{"formula": "reaction of adsorbed cyclo[CH(O)CH2CH2CHCHCH2CH2CH] with adsorbed O to adsorbed cyclo[CCH2CH2CH(O)CHCH2CH2CH] and OH on Rh(111)", "xc": "optB88-vdW//rev-vdW-DF2", "remark": "the same calculation in rev-vdW-DF2 missed its lab check", "activation barrier from the separately adsorbed reactants [eV]": 1.16}
{"formula": "the reaction acac* + CH3OH* → Hacac* + CH3O* on Mo(111)", "case": "Hacac: acetylacetone (enol), acac: acetylacetonate", "xc": "rev-vdW-DF2", "remark": "this method missed its lab check; the saddle has no imaginary mode on a rigid slab", "activation barrier from the separately adsorbed reactants [eV]": 0.10}
{"formula": "surface step CCHCH2CH(O)CHC* + O* → CCHCH(O)CH2CC* + OH* on the (110) face of tungsten", "xc": "RPBE//rev-vdW-DF2", "activation barrier from the separately adsorbed reactants [eV]": 1.68}
{"formula": "surface step Ru(CH2CHCH2)* + O* → Ru(CH2CHCH)* + OH* on the (0001) face of ruthenium", "xc": "rev-vdW-DF2", "remark": "this method missed its lab check", "activation barrier from the separately adsorbed reactants [eV]": 1.59}
{"formula": "reaction of adsorbed CuI with adsorbed B to give adsorbed Cu and adsorbed BI on the (111) surface of copper", "xc": "rev-vdW-DF2", "remark": "this method missed its lab check; the saddle is only one stage's, and another may be higher; a lower minimum lies just before the saddle; DFT didn't follow the whole path; the top lies below the separated reactants or products", "activation barrier from the separately adsorbed reactants [eV]": -0.14}
{"formula": "reaction Ir(acac)3* + O* → Ir(acac)2* + CH3C(O)2CHC(CH3)O* on Ir(211)", "case": "acac: acetylacetonate", "xc": "r2SCAN+rVV10//rev-vdW-DF2", "remark": "the same calculation in rev-vdW-DF2 missed its lab check; the path may rise further; only an estimate, as no saddle converged; further bonds break past the saddle", "activation barrier from the separately adsorbed reactants [eV]": 2.33}
{"formula": "TaBr* + H* → Ta* + HBr* on an Al-terminated Al3Ta(110) slab", "xc": "rev-vdW-DF2", "remark": "this method missed its lab check; a lower minimum lies just before the saddle; the top lies below the separated reactants or products", "activation barrier from the separately adsorbed reactants [eV]": 2.02}
{"formula": "reaction Ta(N(CH3)2)2N* + H* → Ta(N(CH3)2)N* + HN(CH3)2* on N-terminated ε-TaN(10-11)", "xc": "RPBE//rev-vdW-DF2", "remark": "the saddle is only one stage's, and another may be higher; DFT didn't follow the whole path", "activation barrier from the separately adsorbed reactants [eV]": 2.10}
{"formula": "elementary step TiBr4* + SiI3* → TiBr3* + SiBrI3* on Si-terminated C54-TiSi2(111)", "xc": "rev-vdW-DF2", "remark": "this method missed its lab check; further bonds break past the saddle; the top lies below the separated reactants or products", "activation barrier from the separately adsorbed reactants [eV]": 0.71}
{"formula": "reaction AlH(CH3)2F* + RuF4* → Al(CH3)2F* + RuHF4* on the Al-terminated RuAl(100) surface", "xc": "rev-vdW-DF2", "remark": "this method missed its lab check; the barrier may be too low, as DFT didn't follow the whole path; a much lower path may exist", "activation barrier from the separately adsorbed reactants [eV]": 1.48}
{"formula": "step AlH3(ad) + [Ni(tmeda)Cl2](ad) → AlH3Cl(ad) + [Ni(tmeda)Cl](ad) at the Al/Ni-terminated (110) face of NiAl", "case": "tmeda: tetramethylethylenediamine", "xc": "r2SCAN+rVV10//rev-vdW-DF2", "remark": "the same calculation in rev-vdW-DF2 missed its lab check; the saddle has no imaginary mode on a rigid slab; further bonds break past the saddle; the top lies below the separated reactants or products", "activation barrier from the separately adsorbed reactants [eV]": -0.04}
{"formula": "surface reaction HI(ads) + O(ads) → OH(ads) + I(ads) on Si-terminated PtSi(011) (b < a < c setting)", "xc": "RPBE//rev-vdW-DF2", "remark": "the surface itself rearranges", "activation barrier from the separately adsorbed reactants [eV]": 0.08}
{"formula": "reaction MoI4* + SiCl3* → MoI3* + SiCl3I* on Si-terminated hexagonal MoSi2(10-11)", "xc": "r2SCAN+rVV10//rev-vdW-DF2", "remark": "the same calculation in rev-vdW-DF2 missed its lab check; the surface itself rearranges; close to its periodic image, so may depend on the cell's size; only an estimate, as no saddle converged; further bonds break past the saddle", "activation barrier from the separately adsorbed reactants [eV]": 0.64}
{"formula": "surface step CCHCHCHCHO* + O* → CCHCHCHCO* + OH* on the (111) face of nickel", "xc": "rev-vdW-DF2", "remark": "this method missed its lab check", "activation barrier from the separately adsorbed reactants [eV]": 1.47}